Calculated properties

* tetragonal At2 Cl2 Cs2 Pb1 [I4/mmm]: DFT (PBEsol) εs 11.2
* triclinic C8H26Al2N4 [P-1], 4.5 GPa: rVV10 hole effective mass (harmonic mean over directions) 2.819 m_0
* orthorhombic Fe1 Ir3 Ta2 [Cmmm]: PBEsol+DMFT largest long-lived d-shell local moment in the paramagnetic state 0.385 Bohr magnetons, maximum equal-time d-shell moment 1.818 Bohr magnetons, quasiparticle mass renormalisation 1.267
* tetragonal Mn1 Ni7 [P4/mmm]: MACE-MPA-0 (machine-learned potential) ΔHf -0.05 eV per atom
* trigonal I6 Mg1 Na1 Sb1 [P312]: DFT (LDA) hole effective mass (harmonic mean over directions) 1.174 m_0
* monoclinic Nb1 S4 Sn1 [P2/m]: DFT (LDA) (remark: doubtful: it includes the strain energy of another functional's geometry) ΔHf -0.77 eV per atom
* trigonal Ag2 C2 Ca1 O6 [P-3]: SCAN me* 0.65 m_0
* vacancy-ordered double perovskite rubidium hexachloroplatinate: r2SCAN+D3(BJ)-ATM me* 0.70 m_0